DFT results

Rh₄InAs₃ (Imm2) by r²SCAN => ρ 9.50 g cm⁻³, energy relative to competing phases -3 meV atom⁻¹, atomization energy per atom 4.64 eV/atom, density of states at the Fermi level 0.24 per eV per atom
CaRhZn3 (P4/nmm) by r²SCAN => magnetization M 0.0 Bohr magnetons per atom
HfTi3 (P6/mmm) by r²SCAN => bulk elastic modulus 104 GPa
Cs3Te22 (I4/m) by r²SCAN => shear modulus of elasticity 9 GPa, elastic modulus (E) 22 GPa
orthorhombic SrCuO₂ by r2SCAN+U+rVV10 => enthalpy of formation -2.0 eV/atom
BaLaMgRuO₆ (I4̄) by HSE06 => theoretical bandgap energy 2.5 eV
C₂S₄O₆F₄ (P2₁/c) by r2SCAN+rVV10 => magnetization M 0.0 Bohr magnetons per atom
CdAlSbTe (R3m) by DD-RSH-CAM with spin-orbit coupling => theoretical bandgap energy 1.6 eV
Ni3Ir13 (Amm2) by r²SCAN => largest site-resolved magnetic moment 0.83 Bohr magnetons, saturation magnetization 0.00 T, absolute spin polarisation at the Fermi level 0.00 %, energetic preference for ferromagnetism over the lowest-lying alternative ordering -8 meV per magnetic atom
LaPd₂ZnAl (P4/nmm) by r²SCAN => shear modulus of elasticity 16 GPa, elastic modulus (E) 47 GPa
Sr₂HfS₄ (Pbca) by HSE06 => theoretical direct band gap 2.41 eV
SrP (P6̄2m) by derived from diffusion Monte Carlo on cohesion (with LDA's fixed nodes) and from the RPA on formation and cohesion (on r2SCAN's orbitals) => cohesive-energy deficit in the random-phase approximation (RPA) 0.01 eV/atom